Computed values

formula  symmetry  system  functional  isotropic ¹³C hyperfine coupling constant [MHz]  anisotropic ¹³C HFC A_aniso (A∥ = A_iso + 2A_aniso) [MHz]  Voronoi spin population of the atom [electrons]
4H-SiC  P63mc  Mg on Si's site next to P on C's site, 4H polytype, charge +2, spin 3/2, on the quasi-cubic site of C and the quasi-cubic site of Si, about C3v symmetry, nucleus: C with 4 Si at 1.85 to 1.89 Å, 2.97 Å from the atom with the most spin, mean of 6 alike  PBEsol on HSE06 geometries  0.79  0.81  0.025
C  Fd-3m, No. 227  complex of a substitutional O impurity and a substitutional Be impurity, charge -1, spin 1/2, about Cs symmetry, nucleus: C with 4 C at 1.49 to 1.55 Å, 1.49 Å from the atom with the most spin  PBEsol on HSE06 geometries  -19.6  1.15  0.003